Within TASK on r2SCAN+rVV10 geometries, a ferroelectric Pca2_1 Hf0.5Zr0.5O2(001) film sandwiched between Ti-terminated TiN(111) electrodes under short-circuit conditions (8 cation planes thick, ordered alloy, rock-salt TiN strained to fit the film, abrupt single-domain model, polarization counted from cubic fluorite, with 1/2 O removed for each outermost cation at its top interface, at the top electrode) (remark: the same calculation in r2SCAN+rVV10 missed its lab check; includes any change in the interface's bonding) is found to have a change in the interfacial barrier EC − EF on ferroelectric switching (P away from minus toward the electrode) of 0.72 eV. a shorted capacitor of wurtzite Al0.67Sc0.33N (0001) between Mo(110) electrodes (8 cation planes thick, ordered alloy with zigzag chains of the rarer cation, bcc Mo strained to fit the film, abrupt single-domain model, with Hf in place of all the outermost cations at its top interface, at the top electrode) was studied in PBEsol with a finer k-mesh on r2SCAN+rVV10 geometries (remark: the same calculation in r2SCAN+rVV10 missed its lab check; includes any change in the interface's bonding), where its change in the interfacial barrier EC − EF on ferroelectric switching (P away from minus toward the electrode) equals -0.02 eV.